{"compound": "C dangling bond (backed by three Si) with added H near the interface of nitrided SiO2 on the polar faces of 4H-SiC", "system": "1.0 Å into the 4H-SiC from interface 2, the C face, (000-1), of 4H-SiC against nitrided SiO2", "method": "r2SCAN", "remark": "one site in one model; shallow levels aren't counted; a lower structure may be missing", "energetically favoured defect charge q throughout the energy gap of 4H-SiC [e]": 0.00}